| Crystal | Space group | Case | Theory | Remark | Result |
|---|---|---|---|---|---|
| the reaction Ni(CH2CHCH2)(Cp)* + H* → Ni(CH2CHCH2)* + CpH* on Ni-terminated δ-Ni2Si(100) (axes b < a < c) | - | - | rev-vdW-DF2 | this method puts whole depositions too far uphill | ΔE_rxn (species adsorbed separately) -0.45 eV |
| a-In–Ga–Zn–O with cation ratio In:Ga:Zn = 1:1:2 | - | Ga atom (bonded to 4 O; 4.00 Å from the defect) at an O vacancy holding two H (charge 0; as two H on metals; the missing O was bonded to 3 In and 1 Zn; nearest metals In at 2.1 Å, Zn at 2.3 Å, In at 2.5 Å, In at 2.6 Å and Zn at 3.4 Å) | r2SCAN | not checked against measurements; a learned potential made the glass; includes a lasting rearrangement of the glass; with the core hole its sign may differ | ΔE_B(Ga 1s, initial state) with respect to the pristine-film Ga average 0.06 eV; Ga 1s binding energy shift in the initial-state approximation, relative to the same atom without the defect 0.17 eV |
| gaseous WO3 | - | name: tungsten trioxide | ωB97M-V//ωB97X-D3(BJ) | - | ΔE_relax (cation, neutral geometry → cation geometry) -0.37 eV; negative-ion energy change on relaxing from the neutral's geometry -0.26 eV |
| tetragonal Ba1 Ge2 Ni2 | I4/mmm | after r2SCAN structural relaxation | HSE06 | - | ρ₀λ product along a (constant mean free path approximation) 11.1 ×10⁻¹⁶ Ω m²; (ρ₀λ)_c, constant mean free path 27.1 ×10⁻¹⁶ Ω m²; ρ×λ figure of merit (constant mean free path, from the isotropic average of the conductivity tensor) 13.9 ×10⁻¹⁶ Ω m² |
| MeSH adsorbed on bare monoclinic WO3(001) | - | coverage 0.92 per nm², intact | rev-vdW-DF2//r2SCAN+rVV10 | not checked against measurements | adsorption energy, defined as E(adsorbate/surface) − E(surface) − E(free adsorbate) -0.93 eV |
| the gas-phase dissociation Ru(CO)(CNMe)⁺ → Ru(CNMe)⁺ + CO | - | CNMe: methyl isocyanide | ωB97M-V//ωB97X-D3(BJ) | not checked against measurements; unsure, as CCSD(T) disagrees | D(0 K) 1.68 eV |
| (111)-oriented orthorhombic Si2 Ti1 surface | Fddd | outer planes as cut: Ti/Ti/Si/Si at depths of 0.0/0.9/1.3/2.2 Å, axes: 4.8 × 8.3 × 8.5 Å | RPBE//rev-vdW-DF2 | not checked against measurements | surface energy (at mid-range chemical potentials) 3.05 J m⁻² |
| a-Al2O3 slab with 7.2 surface OH per nm² | - | reaction [C5H9O2]* + MoO2Cl2 → Cl* + [C5H9O2]MoO2Cl* at a full inhibitor layer of pivalic acid (bound by tBuCOOH + OH* → C5H9O2* + H2O; 3.6 per nm²), 1.11 nm² periodic slab model | rev-vdW-DF2//r2SCAN+rVV10 | not checked against measurements; a higher saddle may lie on the way; an unconfirmed saddle; one patch of a glass that a learned potential made; the slab has a lower form | transition-state level, with the zero of energy at the separated reactants 2.09 eV; activation energy E_a referenced to the adsorbed state 2.36 eV |